r²SCAN predicts that ordered KIn0.5Al0.5Te2 (I-4) has a magnetization M of 0.0 μ_B/atom.